Simulation summary

r2SCAN+rVV10 gives S$_8$TaTi$_3$ (R$\bar{3}$m) a resistivity times mean free path along worst axis of 88.0 ×10⁻¹⁶ Ω m².
r2SCAN+rVV10 predicts that La$_2$SrTe$_3$ (Immm) has a resistivity times mean free path along worst axis of 27.9 ×10⁻¹⁶ Ω m².
DFT-r2SCAN gives La5AgSn3 (P63/mcm) a resistivity times mean free path along worst axis of 98.3 ×10⁻¹⁶ Ω m² and a spin polarisation of current of 80 %.
DFT-r2SCAN gives SbTa$_2$V (Ama2) a resistivity times mean free path along worst axis of 35.3 ×10⁻¹⁶ Ω m².
DFT-r2SCAN gives GaRu$_3$Sc$_2$ (R$\bar{3}$m) a resistivity times mean free path along worst axis of 13.4 ×10⁻¹⁶ Ω m² and a spin polarisation of current of 6 %.
DFT-r2SCAN predicts that In$_2$Pd$_5$ (Pnma) has a resistivity times mean free path along worst axis of 27.2 ×10⁻¹⁶ Ω m².
DFT-r2SCAN predicts that Al$_3$Ni$_2$PdZr$_3$ (P$\bar{6}$2m) has a resistivity times mean free path along worst axis of 106 ×10⁻¹⁶ Ω m².
DFT-r2SCAN gives AlRu$_3$Y$_3$ (Cmcm) a resistivity times mean free path along worst axis of 25.7 ×10⁻¹⁶ Ω m².